- cristobalite-type BPO4: BLYP electron effective mass m* 0.59 m_0
- SnO2 (P3221): WC electron effective mass m* 0.31 m_0; vs experiment: SnO2 (P42/mnm): electron mass = 0.3 m_e (density-of-states)
- Mg2CdIn2SiO8 (Cm, no. 8), -1.6% biaxial strain in the (001) plane: PBE electron effective mass m* 0.27 m_0
- MgCr2O4 (I41/amd), +3% biaxial strain in the (001) plane: PBEsol (remark: doubtful) electron effective mass m* 0.97 m_0
- GeSiO4 (Cmmm, no. 65): PBEsol electron effective mass m* 0.34 m_0
- Pb2TiSnO6 (P4/mmm, no. 123): PBE electron effective mass m* 0.29 m_0
- Sr2PbTi3O9 (P4/mmm, no. 123), -0.5% biaxial strain in the (001) plane: r2SCAN (remark: doubtful: the result may have an error that comes from the set-up or the analysis) electron effective mass m* 0.65 m_0
- Sr2H2ClBr (P4mm, no. 99): GLLB-SC electron effective mass m* 0.54 m_0
- β-Sn3N4 (P6_3/m, no. 176): r2SCAN electron effective mass m* 0.11 m_0
- MoCrO6 (Amm2, no. 38): r²SCAN+rVV10 electron effective mass m* 0.90 m_0
- BaCaHf2O6 (Pmm2, no. 25): r2SCAN electron effective mass m* 0.62 m_0
- LiLu4InS8 (F-43m, no. 216): PBEsol electron effective mass m* 0.24 m_0